Calculated properties

Ca₄Al₆O₁₃(100) deposited on Ge(100); r²SCAN+rVV10 with HSE06 band edges; VBM of Ca₄Al₆O₁₃ relative to Ge -3.97 eV; CBM of Ca₄Al₆O₁₃ relative to Ge 0.95 eV
BP(110) deposited on HfSiO₄(101); r²SCAN+rVV10 with HSE06 band edges; VBM of BP relative to HfSiO₄ 3.40 eV; CBM of BP relative to HfSiO₄ -1.94 eV
Pd5B2 on InGaP2(001); r²SCAN with HSE06 band edges (remark: this method failed its lab check); Schottky barrier height for electrons 0.91 eV; Schottky barrier height for holes 0.82 eV
single-layer MoTe₂ covered by tetragonal ZrO₂(001); r²SCAN+rVV10 (remark: this method missed its lab check); film electronic permittivity (out-of-plane) 4.68
Cmm2 V2MoO8(010) on P63/mmc InSe(0001); r²SCAN+rVV10; W_sep 0.31 J/m^2; shortest nearest-neighbour distance across the interface 3.24 Å; interface dipole Δ 0.50 eV
V₂O₅(001) covered by Cs₂ZrCl₆(111); r²SCAN+rVV10; W_sep 0.18 J/m^2; shortest nearest-neighbour distance across the interface 3.19 Å; interface dipole Δ -0.40 eV
Zn₃P₂(100) deposited on TmNiSb(110); r²SCAN+rVV10 with HSE06 band edges (remark: 4f levels left out); VBM of Zn₃P₂ relative to TmNiSb -0.34 eV; CBM of Zn₃P₂ relative to TmNiSb 0.45 eV
Fm-3m HfO2(110) on R-3m CuGaO2(01-12); r²SCAN+rVV10; W_sep 1.33 J/m^2; shortest nearest-neighbour distance across the interface 1.85 Å; interface dipole Δ -1.65 eV